Fe₄CoSiB₂ (space group I4/mcm) / r²SCAN + spin-orbit coupling / orbital moment of Si for a-axis magnetisation: -0.002 μB / orbital moment of B for a-axis magnetisation: -0.002 μB
Na₂FeO₃ (space group P1̄) / r²SCAN + spin-orbit coupling / iron orbital moment m_orb for the [1 −0.79 −0.60] spin direction: 0.002 μB / iron orbital moment m_orb for the [0.16 −0.93 1] spin direction: 0.017 μB
FeRu₃Al₄ (space group I4/mmm) / r²SCAN + spin-orbit coupling / iron orbital moment m_orb for the [0 0.13 1] spin direction: 0.028 μB / orbital moment of Fe for a-axis magnetisation: 0.071 μB
NbCoNiRh (space group Pmmm) / r²SCAN + spin-orbit coupling / Ni orbital magnetic moment (spin quantization axis along c): 0.010 μB
CrPd₅Sb (space group P4/mmm) / r²SCAN + spin-orbit coupling / Cr orbital magnetic moment (spin quantization axis along c): 0.024 μB / orbital moment of Cr for a-axis magnetisation: 0.024 μB
V3Ru2Pt3 (space group Immm) / r²SCAN + spin-orbit coupling / ruthenium orbital moment m_orb for the [1 0.08 0] spin direction: 0.002 μB / Ru orbital magnetic moment (spin quantization axis along c): 0.001 μB
Ni₅Pt₂Ga₂ (space group C2/m) / r²SCAN + spin-orbit coupling / platinum orbital moment m_orb for the [1 0 0.82] spin direction: 0.032 μB / gallium orbital moment m_orb for the [1 0 0.82] spin direction: -0.003 μB / platinum orbital moment m_orb for the [−0.07 0 1] spin direction: 0.038 μB / gallium orbital moment m_orb for the [−0.07 0 1] spin direction: -0.001 μB
Ca₂LaNi₆Pt₃ (space group R3̄m) / r²SCAN + spin-orbit coupling / orbital moment of Ni for a-axis magnetisation: 0.029 μB